Computed values

* thermal ALD of iridium on Ir(111) from (methylcyclopentadienyl)(1,3-cyclohexadiene)iridium with consecutive O₂ and NH₃ pulses, doses: 10 Pa for 2 s then 100 Pa for 10 s then 100 Pa for 10 s, with 5 s purges, chd: 1,3-cyclohexadiene: a mean-field microkinetic model on optB88-vdW//rev-vdW-DF2 (worse than guessing on published processes) (remark: this model missed its lab check; the model has no sink for the precursor's carbon, so any that stays limits growth) lower limit of the ALD temperature window (scanned from 50 to 400 °C) 200 °C
* Pt(CH₃)₂(cod)/O₂/NH₃ thermal ALD of Pt on Pt(111), doses: 10 Pa for 2 s then 100 Pa for 10 s then 100 Pa for 10 s, with 5 s purges, cod: 1,5-cyclooctadiene: a mean-field microkinetic model on r2SCAN+rVV10//rev-vdW-DF2 (worse than guessing on published processes) (remark: this model missed its lab check; the precursor already loosens a ligand as it lands; the model has no sink for the precursor's carbon, so any that stays limits growth) lower limit of the ALD temperature window (scanned from 50 to 400 °C) 300 °C
* thermal ALD of Ru on Ru(10-15) from Ru(EtCp)(dmpd), then O3, then H2, doses: 10 Pa for 2 s then 100 Pa for 10 s then 100 Pa for 10 s, with 5 s purges, dmpd: 2,4-dimethylpentadienyl: a mean-field microkinetic model on rev-vdW-DF2 (worse than guessing on published processes) (remark: this model missed its lab check; every site acts as a step edge in the model; the precursor already loosens a ligand as it lands; the model has no sink for the precursor's carbon, so any that stays limits growth; the precursor may go on decomposing, so the real window may end far lower; the film may be impure) lower limit of the ALD temperature window (scanned from 50 to 400 °C) 150 °C
* thermal ALD of RhSi on silicon-terminated RhSi(011) (MnP structure type, b < a < c) with Rh(CH₂CHCH₂)₃ as the precursor followed by the co-reactants SiH₄ and then H₂, doses: 10 Pa for 2 s then 100 Pa for 10 s then 100 Pa for 10 s, with 5 s purges: a mean-field microkinetic model on rev-vdW-DF2 (worse than guessing on published processes) (remark: this model missed its lab check; depends on steps whose barriers are unknown; growth from the precursor alone may be false; the precursor already loosens a ligand as it lands; the model has no sink for the precursor's carbon, so any that stays limits growth; the precursor may go on decomposing, so the real window may end far lower; the film may be impure; near this end, the deposit may be partly another silicide or the metal) lower limit of the ALD temperature window (scanned from 50 to 400 °C) 75 °C